Computed values

At the DFT-r2SCAN level, AlLuN₄Sc₂ (R3m) shows a CBM effective mass of 0.28 m0.